1. BeTl2Cl4 [Pnma, #62]: HSE06 hybrid DFT computed smallest valence-to-conduction band separation at the same k-point 5.05 eV, computed E_gap with SO coupling 4.63 eV